r2SCAN on r2SCAN+rVV10 geometries run on non-crystalline GeSe, reaction Ge-Ge + H2O → Ge-OH + H-Ge of one molecule with one Ge-Ge bond, mean over 3 typical bonds (remark: barely checked against measurements; a learned potential made the glass; probably about 0.2 eV too low, to judge by coupled cluster on molecules; many such bonds gave no path; at some sites the attacked bond doesn't fully break; at some sites it includes the molecule's move from another atom, where it may react more easily) finished: activation barrier (from the molecule's lowest state beside the bond) = 2.08 eV
PBEsol ΔSCF on r2SCAN geometries run on GaN, B_Ga–Sc_Ga complex, charge 0, atom: Sc with 4 N at 2.05 to 2.10 Å, part of the defect (remark: such values missed their lab check, which had only other elements) finished: core-level Sc 2p binding-energy shift (relative to Sc on Ga's site at charge 0) = 0.10 eV
HSE06 ΔSCF run on SiO2/strained-Si0.75Ge0.25(110) (in-plane lattice constant of Si), O atom (bonded to 2 Si at 1.64 Å with an angle of 123°; 2.7 Å from the defect's centre; 3.6 Å into the amorphous SiO2 from the interface) at a Si dangling bond (backed by three O) with added OH (charge 0; 4.5 Å into the amorphous SiO2 from the interface) in a stack (remark: atoms' shifts narrowly missed their lab check; one small model of the interface) finished: core-level O 1s binding-energy shift (relative to the mean line inside the amorphous SiO2 without the defect) = 0.13 eV
r2SCAN ΔSCF on r2SCAN+rVV10 geometries run on β-Si3N4(0001) with 6.0 OH and 6.0 NH per nm², N atom (in C12H33N4Zr; bonded to H, 2 C and Zr; donating an H bond to O) of reacted Zr(NEtMe)4 (turned into C12H33N4Zr (with H from the slab, on O)), coverage 0.67 per nm² (remark: not checked against measurements; the surface is metastable, as it has a lower form; other products may be lower) finished: core-level N 1s binding-energy shift (relative to N bonded to 2 C and Zr in gaseous Zr(NEtMe)4) = 2.81 eV, initial-state part of the N 1s shift (relative to N bonded to 2 C and Zr in gaseous Zr(NEtMe)4) = 3.00 eV, final-state (screening) part of the N 1s shift (relative to N bonded to 2 C and Zr in gaseous Zr(NEtMe)4) = -0.19 eV
HSE06 (partly with r2SCAN force constants) + T-matrix and Boltzmann transport run on 4H-SiC, Rh_C center, 4H polytype, quasi-cubic (k) C site, charge -1, Rh relaxed off the site, no free-carrier scattering, 1e20 defects/cm³, 300 K, relaxation-time approximation (remark: the same calculation in r2SCAN missed its lab check on dopants that give free carriers; the defect's scattering is probably a little low; from a small supercell, whose images affect the defect strongly) finished: phonon frequency (below which 50% of the heat is carried) = 2.4 THz, phonon mean free path (below which 50% of the heat is carried) = 1400 nm
r2SCAN-D4/SMD//B3LYP-D4 run on HF-mediated Zn–Te bond scission in the ZnTe model cluster Zn(OH)(H2O)2-TeH in water, 3 further explicit waters, etchant at 1 mol/L, a path on which the metal first binds the new group (remark: this method missed its lab check; the change with temperature is unreliable; a structure keeps a stray imaginary mode; the metal has fewer neighbors than in many solids, so may react far more easily than its film; the metal may hold too few waters; ωB97M-V's barriers on metals are below measured ones) finished: log10 of the Eyring rate per bond in s⁻¹ (80 °C, 1 mol/L of etchant) = 5.4
r2SCAN on HSE06 geometries run on α-quartz SiO2 [P3_221], Al_Si–Sn_Si complex, charge 0, spin 1/2, about C1 symmetry, nucleus: Sn with 4 O at 1.89 to 1.98 Å, part of the defect, 1.98 Å from the atom with the most spin (remark: HSE06, which gave the structure, may spread the hole too far) finished: net spin on the atom (in its Voronoi cell) = -0.007 electrons
LAK on r2SCAN geometries run on amorphous indium-gallium oxide (1:2 In:Ga), H atom (of a hydroxyl; nearest O at 0.994 and 1.68 Å; its O has Ga at 1.86 Å (which has 4 O), Ga at 1.88 Å (5 O)) at interstitial H (charge +1; as a hydroxyl; nearest metals Ga at 2.5 Å, Ga at 2.6 Å, Ga at 2.8 Å, Ga at 2.9 Å and In at 3.1 Å) (remark: such values missed their lab check, which had only other elements; a learned potential made the glass; includes a lasting rearrangement of the glass) finished: quadrupole coupling C_Q of ²H = 0.203 MHz, field-gradient asymmetry η = 0.08
ωB97M-V//ωB97X-D3(BJ) run on gaseous Ti(GeH3)(NMe2)3, name: tris(dimethylamido)(germyl)titanium finished: Ge 4p share of the orbital emptied by vertical ionization = 52 %, Ti 3d share of the orbital emptied by vertical ionization = 22 %, H 1s share of the orbital emptied by vertical ionization = 11 %, Ti 4s share of the orbital emptied by vertical ionization = 5 %, Ge 4s share of the orbital emptied by vertical ionization = 5 %, share of the orbital emptied by vertical ionization that lies outside the free atoms' occupied shells = 5 %
PBEsol on HSE06 geometries run on wurtzite AlN [P63mc], C on N's site next to Hf on Al's site, charge +1, spin 1/2, about C3v symmetry, nucleus: Hf with 3 N at 2.02 to 2.03 Å and 1 C at 2.09 Å, part of the defect, 2.09 Å from the atom with the most spin finished: net spin on the atom (in its Voronoi cell) = 0.115 electrons
LAK on r2SCAN geometries run on amorphous multicomponent oxide with In, Ga and Zn cations in a mole ratio of 2:3:1, Ga atom (bonded to 4 O; 3.39 Å from the defect) at an O vacancy (charge 0; the missing O was bonded to 2 Ga and 1 Zn; nearest metals Ga at 0.9 Å, Ga at 2.0 Å, Zn at 2.2 Å, Zn at 2.9 Å and Ga at 3.2 Å) (remark: such values missed their lab check; a learned potential made the glass; includes a lasting rearrangement of the glass) finished: quadrupole coupling C_Q of ⁷¹Ga = 10.3 MHz
ωB97M-V/SMD//B3LYP-D4 with 12 explicit outer waters run on [Ru(NH3)5(H2O)2]⁴⁺ ion in water, capped trigonal prismatic, singlet finished: total intrinsic atomic orbital charge on the outer waters = 0.73 e
rev-vdW-DF2//r2SCAN+rVV10 run on tetragonal SrTiO3(001) in a reconstructed, hydroxylated SrO-terminated form with OH shared between two Sr and lattice OH, after F substitution of 5.0 OH nm⁻², reaction OH(surface) + 1/2 F2(g) → F(surface) + 1/2 O2(g) + 1/2 H2(g), 1.21 nm² cell (remark: not checked against measurements) finished: mean reaction energy (from zero up to this coverage) = -0.92 eV
r2SCAN+rVV10 run on t-HfO2:Mg (P42/nmc) with 6.25% Mg on the cation sublattice and 3.12% charge-compensating V_O on the O sublattice, clamped to the polar phase's (111) plane at -2% biaxial strain, in its own lowest orientation, one quasi-random Hf30Mg2O62 cell (remark: this method missed its lab check; the tetragonal cell is distorted, and is tetragonal only on average) finished: mean static permittivity (at fixed strain) = 31.7, static permittivity normal to the film (at fixed strain, with its fourfold axis at about 55° to the film's normal) = 32.5, lowest principal static permittivity (at fixed strain) = 17.3, middle principal static permittivity (at fixed strain) = 37.3, highest principal static permittivity (at fixed strain) = 40.5
r2SCAN ΔSCF on r2SCAN+rVV10 geometries run on F-terminated monoclinic HfO2(001) (7.6 bridging F/nm²), C atom (bonded to 3 H and C) of intact adsorbed EtOH, coverage 0.95 per nm² (remark: its lab check passed, but had no case like this; one of several forms of this termination; the surface is metastable, as it has a lower form) finished: core-level C 1s binding energy (from the vacuum level of the adsorbate-free surface, calibrated to one measured line) = 290.95 eV
r2SCAN+rVV10//rev-vdW-DF2 run on H2O adsorbed on Ru(0001) already carrying 2.9 CH2CHCH2 adsorbates per square nanometre, 1.02 nm² cell (remark: the same calculation in rev-vdW-DF2 missed its lab check on clean surfaces) finished: adsorption energy (negative if bound) = -0.57 eV
PBEsol on HSE06 geometries run on α-Al2O3 [R-3c], Rh on Al's site, charge -3, spin 1/2, about C1 symmetry, nucleus: O with 3 Al at 1.79 to 1.86 Å and 1 Rh at 2.12 Å, 2.12 Å from the atom with the most spin (remark: this charge is never the stable one) finished: isotropic ¹⁷O hyperfine coupling a = -39.5 MHz, axial ¹⁷O hyperfine coupling b (A∥ = a + 2b) = -11.7 MHz, quadrupole coupling eQVzz/h of ¹⁷O = -1.00 MHz, net spin on the atom (in its Voronoi cell) = 0.068 electrons
ωB97M-V//ωB97X-D3(BJ) run on gaseous Hf(NMe2)3(NSi2H6), name: tris(dimethylamido)(disilylamido)hafnium (remark: the ion is at best metastable) finished: Hf 5d share of the extra electron's orbital in the relaxed anion = 66 %, Hf 6s share of the extra electron's orbital in the relaxed anion = 19 %, root-mean-square radius of the extra electron's orbital in the relaxed anion = 2.0 Å
HISS run on dangling-bond center Ga2Al≡N• with added F near the interface of Al2O3-capped Al0.25Ga0.75N(0001), 1.3 Å into the Al0.25Ga0.75N from interface 2, the N face, (000-1), of Al0.25Ga0.75N against Al2O3 (remark: one site in one model; a lower structure may be missing; the passivant doesn't stay bonded at the defect; the defect moves or rebonds away from this site; the same calculation in HSE06 missed its lab check) finished: transition level above valence band of Al0.25Ga0.75N (0/-1) = 1.57 eV, transition level above valence band of Al0.25Ga0.75N (-1/-2) = 2.49 eV
HSE06 run on H interstitial (H_i) near the interface, o-HfO2(100) on a-SiO2, 4.0 Å into the orthorhombic HfO2 from interface 2, bonded to 1 O at charge +1, bonded to 3 Hf at charge -1 (remark: one site in one model; the H stays a proton, with its electrons on the stack's own atoms; this method missed its lab check) finished: isotropic Hf-177 hyperfine coupling of the atom with the most spin (charge state 0) = 35.3 MHz
r2SCAN ΔSCF run on amorphous indium-gallium oxide (2:1 In:Ga), O atom (neighbours Ga at 1.99 Å (which has 5 O), In at 2.15 Å (5 O), In at 2.19 Å (4 O), In at 2.19 Å (3 O); 2.84 Å from the defect) at an O vacancy holding one H (charge -1; as H on metal; the missing O was bonded to 4 In; nearest metals In at 2.0 Å, In at 2.2 Å, In at 2.4 Å, In at 2.6 Å and Ga at 3.4 Å) (remark: not checked against measurements; a learned potential made the glass; it may ionize in a larger cell; metals trap two of the electrons, and in HSE06 such forms are almost never as stable as charge +1; includes a lasting rearrangement of the glass; without the cell's charged background, about 0.2 eV higher per unit of positive charge) finished: core-level O 1s binding-energy shift (relative to its element's mean in the defect-free film) = 0.13 eV
RPBE//r2SCAN+rVV10 run on clean Si(001)-2×1, reaction Bi (second layer) + Si (top layer) → Bi (top layer) + Si (second layer) (direct exchange between the top two layers; the two bonded atoms swap places directly, with no adatom or vacancy to help), 2.36 nm² cell (remark: not checked against measurements) finished: activation barrier (from an intermediate) = 0.52 eV, reverse barrier (largest rise from a minimum to a saddle) = 1.80 eV
r2SCAN+rVV10 run on hexagonal La2O3(0001) hydroxylated to 10.0 OH groups per nm², band of the bend of OH bonded to three La (mixed with the bend of OH bonded to Hf and two La; the 2nd highest in wavenumber of 3 such; 2 modes per cell) at the reacting site after the step O-H* + HfCl4 → O-HfCl3* + HCl, 1.2 nm² cell (remark: one of several forms of this termination; the product may have lower forms) finished: share of the named motion in the band = 69 %
r2SCAN with semicore states run on amorphous multicomponent oxide with In, Ga and Zn cations in a mole ratio of 1:4:1, O atom (bonded to 3 Ga at 1.84 to 1.95 Å), defect-free, quenched sample 5 (remark: such values missed their lab check; a learned potential made the glass) finished: quadrupole coupling C_Q of ¹⁷O = 5.86 MHz